Compound, Symmetry, Functional, Calculated lowest direct bandgap [eV]
NaCaP, P-62m, HSE06, 2.05